compound & space group & case & method & E_vac − EF [eV] \\
\hline
orthorhombic MoMnAs₂ (011) & No. 31 & As termination above As and 2 Mn & r2SCAN & 4.9 \\
ScTaGe & P4/nmm & (101) surface, ending in Ge over Ta & r2SCAN & 4.5 \\
tetragonal Nb₄O₅ (100) & No. 137 & NbO₂ termination above Nb₂O & r2SCAN & 4.1 \\
cubic Y₃Au₃Sb₄ (100) & No. 220 & half a layer of Y₂Au₂ termination above 2 Sb & r2SCAN & 4.4 \\
Nowotny–Juza LiZnN (311) & - & half a layer of Li termination above N & r2SCAN & 3.2 \\
tetragonal BaLaMn₂O₆ (001) & No. 123 & BaO termination above Mn & r2SCAN & 1.5 \\
LaMgNi4 & F-43m & (111) surface, ending in half a plane of Mg over Ni & r2SCAN & 3.6 \\
orthorhombic LuCoC₂ (011) & No. 38 & half a layer of Lu termination above Co & r2SCAN & 2.8 \\